DFT results

Task: estimate the DFT (r2SCAN) result for K3RhO4 (No. 2).
Answer: electron mass (at 16° from [10−1]) 3.5 m_e, electron mass (at 13° from [1−11]) 5.8 m_e and electron mass (at 20° from [110]) 28 m_e

Q: What does r²SCAN+rVV10 give for Y2RhBi (P21/m)?
A: The interband ε2 (0.5 eV) is 23, the interband ε2 (0.75 eV) is 26, the interband ε2 (1 eV) is 28, the interband ε2 (1.25 eV) is 27, the interband ε2 (1.5 eV) is 24 and the interband ε2 (2 eV) is 17.